Calculated properties

gaseous BH3(CO)⁺, doublet, rearranged, cation of: carbonyltrihydridoboron by ωB97X-D3(BJ) → B-H distance (min.) 1.175 Å, B–C interatomic distance 1.533 Å
gaseous BH3⁺, doublet, cation of: borane by ωB97X-D3(BJ) → minimum center–ligand bond length r(B–H) 1.174 Å, longest centre–ligand distance r<sub>max</sub>(B–H) 1.278 Å, smallest H–B–H bond angle 70 °, maximum H-B-H angle 145 °
gaseous BH2(SiMe3)⁺, doublet, rearranged, cation of: (trimethylsilyl)borane by ωB97X-D3(BJ) → B-H distance (min.) 1.189 Å, B–Si interatomic distance 2.045 Å
gaseous BH2Et⁺, doublet, cation of: ethylborane by ωB97X-D3(BJ) → minimum center–ligand bond length r(B–H) 1.178 Å, longest centre–ligand distance r<sub>max</sub>(B–H) 1.190 Å, centre-to-ligand B–C distance 1.741 Å, min ∠C-B-H 101 °, largest C–B–H bond angle 118 °, H–B–H interatomic angle 133 °
gaseous BH(OH2)⁻, doublet, in loosely held pieces, anion of: aquahydridoboron by ωB97X-D3(BJ) (remark: more diffuse functions might bind the anion more) → B-H distance (min.) 1.226 Å, B–O interatomic distance 1.250 Å
gaseous [BH2Br]2 by PBE0-D3(BJ) → smallest B-H interatomic distance, central atom to ligand 1.186 Å, longest B–H coordination distance at the B center 1.321 Å, r(B-Br) between the central atom and the ligand 1.922 Å, intrinsic atomic orbital partial charge on the central boron -0.19 e, QTAIM atomic charge q(B) at the central atom 1.77 e, interatomic distance between the two central atoms 1.756 Å